| Formula | Symmetry | Functional | Remark | Result |
|---|---|---|---|---|
| BF$_{7}$N$_{2}$OS$_{2}$ | P2$_{1}$/m | r2SCAN+rVV10 | - | cell volume per atom 12.8 Å³/atom |
| MgMnS$_{4}$Sc | C2/c | r2SCAN meta-GGA | - | Pugh ratio (K/G) 2.75; v$_{l}$ 6.07 km s⁻¹; transverse wave speed c$_{T}$ 3.00 km s⁻¹; v$_{m}$ 3.37 km s⁻¹; Θ$_{D}$ 366 K; κ$_{ph}$,min 0.89 W/m-K |
| CCuMnY$_{2}$ | P4/mmm | r2SCAN meta-GGA | - | density of states at the Fermi level 0.40 per eV per atom |
| K3TiBr7 | Cm | r2SCAN+rVV10 | - | heat of formation -1.65 eV atom⁻¹ |
| tetragonal ErGe2Mn2 | I4/mmm | r2SCAN meta-GGA | - | density of states at the Fermi level 0.51 per eV per atom |
| Co$_{3}$NiSi$_{8}$ | Pm$\bar{3}$m | r2SCAN meta-GGA | - | unscreened Drude ħω_p 5.96 eV; ħω of the lowest plasmon 21.12 eV; solar-weighted absorptance of an optically thick sample 45 %; daylight transmittance of a 10 nm film 52 %; average interband ε₂ between 800 and 2500 nm 12 |
| Ca$_{2}$Mg$_{6}$Y | P6/mmm | r2SCAN meta-GGA | - | cell volume per atom 28.0 Å³/atom |
| CaNiSr$_{3}$ | Pm$\bar{3}$m | r2SCAN meta-GGA | - | Sr 4d partial density of states at the Fermi level per eV per Sr atom 0.57; Ca 3d partial density of states at the Fermi level per eV per Ca atom 0.60; Ni 3d partial density of states at the Fermi level per eV per Ni atom 0.18 |
| CsNdSe$_{3}$Zn | Cmcm | r2SCAN+rVV10 | - | average partial charge on cesium by Bader partitioning 0.81 e; average partial charge on neodymium by Bader partitioning 1.89 e; average partial charge on zinc by Bader partitioning 0.72 e; average partial charge on selenium by Bader partitioning -1.14 e |
| Mg$_{2}$ScZr$_{4}$ | Cmmm | r2SCAN meta-GGA | - | volume-specific absorption cross-section σ$_{abs}$/V of a small sphere in H₂O (400–700 nm) 16 μm²/μm³; volume-specific absorption cross-section σ$_{abs}$/V of a small sphere in H₂O (700–1350 nm) 4.2 μm²/μm³ |
| PSc$_{2}$Te$_{2}$ | R$\bar{3}$m | r2SCAN+rVV10 | - | interband ε$_{2}$ at 0.5 eV 31; interband ε$_{2}$ at 0.75 eV 20; interband ε$_{2}$ at 1 eV 14; interband ε$_{2}$ at 1.25 eV 14; interband ε$_{2}$ at 1.5 eV 8.9; interband ε$_{2}$ at 2 eV 6.1 |
| Ba$_{2}$Ga$_{3}$Pt$_{2}$Sn | Cm | r2SCAN meta-GGA | - | nearest-neighbour Pt–Ga distance 2.57 Å; nearest-neighbour Pt–Sn distance 2.72 Å; nearest-neighbour Ba–Pt distance 3.30 Å |
| CrHfN | P4/nmm | r2SCAN meta-GGA | With all its spins parallel, the crystal lies 208 meV per spin above this order in r2SCAN, which is far less than in the model. So its spins don't follow the model, and none of these values can be relied on | mean Cr spin magnetic moment including the spin polarization it induces 1.91 μB |
| AcBa$_{2}$O$_{5}$Tl | Cmc2$_{1}$ | r2SCAN meta-GGA | - | hull distance 38 meV atom⁻¹; atomisation energy per atom 5.11 eV atom⁻¹; density 7.36 g/cm3; formation energy with SOC -2.453 eV atom⁻¹ |
| TiPd14Ag | P4/mmm | r2SCAN meta-GGA | - | heat of formation -0.19 eV atom⁻¹ |
| α-VO(TeO3) | P21/c | r2SCAN+U | - | average atomic basin volume of vanadium from Bader analysis 7.1 Å³; average atomic basin volume of tellurium from Bader analysis 16.1 Å³; average atomic basin volume of oxygen from Bader analysis 13.5 Å³ |
| CsFe2S3 | Cmcm | r2SCAN+rVV10 | - | average partial charge on cesium by Bader partitioning 0.83 e; average partial charge on iron by Bader partitioning 0.99 e; average partial charge on sulfur by Bader partitioning -0.94 e |
| MgCu14Si | Amm2 | r2SCAN meta-GGA | - | Cu 3d partial density of states at the Fermi level per eV per Cu atom 0.10; Si 3p partial density of states at the Fermi level per eV per Si atom 0.47 |
| Rb$_{2}$Rh$_{2}$S$_{6}$U | C2/m | r2SCAN meta-GGA | - | rubidium 4p occupation number per atom 6.0; centroid of the occupied Rb 4p PDOS (E$_{VBM}$ = 0) -12.16 eV; rhodium 4d occupation number per atom 7.8; centroid of the occupied Rh 4d PDOS (E$_{VBM}$ = 0) -3.08 eV; uranium 6d occupation number per atom 2.4; uranium 5f occupation number per atom 3.0 |
| CuLaO$_{3}$ | Ama2 | HSE06 hybrid DFT | - | calculated E$_{g}$^dir 2.67 eV; calculated E$_{gap}$ with SO coupling 2.41 eV |
| Mo$_{2}$N$_{3}$ | Cm | r2SCAN meta-GGA | metallic, and in good metals electrons carry most of the heat | Pugh ratio (K/G) 1.51; v$_{l}$ 8.23 km s⁻¹; transverse wave speed c$_{T}$ 4.88 km s⁻¹; v$_{m}$ 5.41 km s⁻¹; Θ$_{D}$ 728 K; κ$_{ph}$,min 2.0 W/m-K |
| TiOF | P2/m | r2SCAN+U | - | average atomic basin volume of titanium from Bader analysis 7.9 Å³; average atomic basin volume of oxygen from Bader analysis 12.8 Å³; average atomic basin volume of fluorine from Bader analysis 12.7 Å³ |
| Al$_{2}$MnSSe$_{3}$ | P1 | r2SCAN meta-GGA | - | B$_{0}$ 41 GPa |
| Nb$_{2}$Ru$_{3}$Zn$_{2}$ | C2/m | r2SCAN meta-GGA | - | calculated band gap 0.00 eV |